DFT results

compound & system & theory & remark & thermochemical threshold at 0 K [eV] \\
\hline
the gas-phase dissociative ionization e⁻ + α-terpinene → C10H15 (SMILES C[C](C)C1=CC=C(C)CC1) + H⁺ + 2 e⁻ & parent molecule: 1-isopropyl-4-methyl-1,3-cyclohexadiene & CCSD(T)//ωB97X-D3(BJ) & - & 16.96 \\
gas-phase dissociative electron attachment e⁻ + Ru(cod)(CO) → Ru(cod)⁻ + CO & cod: 1,5-cyclooctadiene & B2GP-PLYP-D3(BJ)//ωB97X-D3(BJ) & not checked against measurements & 1.81 \\
electron-induced cleavage of a free MoCl5(OH) molecule into neutral MoCl5, the OH⁺ fragment ion and 2 outgoing electrons & - & r2SCAN-D4//ωB97X-D3(BJ) & not checked against measurements & 15.22 \\
fragmentation of a free SbCl molecule into Sb⁺ + Cl⁻ by inelastic electron scattering & - & CCSD(T)//ωB97X-D3(BJ) & not checked against measurements; an atom's spin-orbit lowering may be too small & 8.17 \\
gas-phase dissociative ionization e⁻ + Si(SiMe3)Cl2 → SiCl2⁺ + SiMe3 + 2 e⁻ & - & B2GP-PLYP-D3(BJ)//ωB97X-D3(BJ) & not checked against measurements & 11.35 \\
F⁻ + TaF4·py channel in gas-phase DEA to the pyridine adduct TaF5·py & py: pyridine & ωB97M-V//ωB97X-D3(BJ) & not checked against measurements & 2.95 \\
the gas-phase dissociative electron attachment e⁻ + Rh(acac)3 → Rh(acac)2⁻ + acac & acac: acetylacetonato & ωB97M-V//ωB97X-D3(BJ) & not checked against measurements & 1.41 \\
gas-phase EI fragmentation RhCl(CO)3 + e⁻ → [Rh(CO)3]⁺ + Cl + 2e⁻ & - & PBE0-D3(BJ)//ωB97X-D3(BJ) & not checked against measurements & 11.12 \\
gas-phase ion-pair formation e⁻ + AlH(OMe)2 → AlH(OMe)⁺ + OCH3⁻ + e⁻ & - & CCSD(T)//ωB97X-D3(BJ) & not checked against measurements & 10.26 \\
the gas-phase dissociative electron attachment e⁻ + AsH2 → AsH⁻ + H & - & CCSD(T)//ωB97X-D3(BJ) & not checked against measurements & 1.87 \\
gas-phase dissociative electron attachment e⁻ + ZnCpMe → ZnCp + CH3⁻ & - & B2GP-PLYP-D3(BJ)//ωB97X-D3(BJ) & not checked against measurements & 3.02 \\
the gas-phase ion-pair formation e⁻ + MoOCl(OH) → MoOCl⁺ + OH⁻ + e⁻ & - & PBE0-D3(BJ)//ωB97X-D3(BJ) & not checked against measurements & 11.21 \\
gas-phase dissociative ionization e⁻ + TaCl4(NEtMe) → TaCl3(NEtMe)⁺ + Cl + 2 e⁻ & - & ωB97M-V//ωB97X-D3(BJ) & not checked against measurements & 10.15 \\
gas-phase dissociative ionization e⁻ + AlMe2(SH) → AlMe(SH) + CH3⁺ + 2 e⁻ & - & r2SCAN-D4//ωB97X-D3(BJ) & not checked against measurements & 13.38 \\
the gas-phase dissociative ionization e⁻ + ClO2 → ClO + O⁺ + 2 e⁻ & - & ωB97M-V//ωB97X-D3(BJ) & not checked against measurements & 16.21 \\
dissociative attachment process e + FeOF → F + FeO⁻ in the gas phase & - & PBE0-D3(BJ)//ωB97X-D3(BJ) & not checked against measurements; a ground state's spin is unsure & 3.51 \\
gas-phase dissociative electron attachment e⁻ + GeH3(NHtBu) → GeH3⁻ + NHtBu & - & r2SCAN-D4//ωB97X-D3(BJ) & not checked against measurements & 1.45 \\
electron-impact dissociative attachment of TaOI gas forming TaI and O⁻ & - & r2SCAN-D4//ωB97X-D3(BJ) & not checked against measurements; a ground state's spin is unsure & 6.94 \\
the gas-phase dissociative electron attachment e⁻ + PCl2(OEt) → PCl2⁻ + OEt & - & PBE0-D3(BJ)//ωB97X-D3(BJ) & not checked against measurements; a structure keeps a stray imaginary mode & 2.03 \\
dissociative electron ionisation of isolated Au(PH3) (products: Au, PH3⁺, 2 e⁻) & - & CCSD(T)//ωB97X-D3(BJ) & not checked against measurements & 10.67 \\
the gas-phase ion-pair formation e⁻ + POCl → PCl⁺ + O⁻ + e⁻ & - & PBE0-D3(BJ)//ωB97X-D3(BJ) & not checked against measurements & 14.17 \\
the gas-phase dissociative electron attachment e⁻ + MoO2EtCl → Mo(O)EtCl + O⁻ & - & CCSD(T)//ωB97X-D3(BJ) & not checked against measurements; some of this molecule's thresholds have a large triples correction; a ground state's spin is unsure & 5.12 \\
gas-phase ion-pair formation e⁻ + Al(MeCp)Me → Al(MeCp)⁺ + CH3⁻ + e⁻ & - & r2SCAN-D4//ωB97X-D3(BJ) & not checked against measurements & 8.48 \\
gas-phase dissociative ionization e⁻ + AsH2(OSiMe3) → AsH2⁺ + OSiMe3 + 2 e⁻ & - & B2GP-PLYP-D3(BJ)//ωB97X-D3(BJ) & not checked against measurements & 12.85 \\
the gas-phase dissociative ionization e⁻ + InF(NH2) → InF⁺ + NH2 + 2 e⁻ & - & r2SCAN-D4//ωB97X-D3(BJ) & not checked against measurements & 10.76 \\
the gas-phase dissociative electron attachment e⁻ + SiMe3(OCH2CF3) → SiMe3 + OCH2CF3⁻ & - & B2GP-PLYP-D3(BJ)//ωB97X-D3(BJ) & not checked against measurements & 2.66 \\
gas-phase dissociative electron attachment e⁻ + W(NtBu)2 → W(NtBu) + NtBu⁻ & - & r2SCAN-D4//ωB97X-D3(BJ) & not checked against measurements & 5.23 \\
gas-phase dissociative electron attachment e⁻ + Ru(acac)(CO) → Ru(CO)⁻ + acac & acac: acetylacetonato & r2SCAN-D4//ωB97X-D3(BJ) & not checked against measurements & 2.69 \\
gas-phase dissociative ionization e⁻ + SbCl2(SMe) → SbCl2⁺ + SMe + 2 e⁻ & - & B2GP-PLYP-D3(BJ)//ωB97X-D3(BJ) & not checked against measurements & 10.81 \\
gas-phase ion-pair formation e⁻ + MoCp2(OH)2 → MoCp(OH)2⁺ + Cp⁻ + e⁻ & - & PBE0-D3(BJ)//ωB97X-D3(BJ) & not checked against measurements; a ground state's spin is unsure & 6.91 \\
the gas-phase dissociative ionization e⁻ + MnMe(CO)2 → Mn(CO)2⁺ + CH3 + 2 e⁻ & - & CCSD(T)//ωB97X-D3(BJ) & not checked against measurements & 8.76 \\
the gas-phase dissociative ionization e⁻ + ReOF5 → ReF5 + O⁺ + 2 e⁻ & - & r2SCAN-D4//ωB97X-D3(BJ) & not checked against measurements & 19.28 \\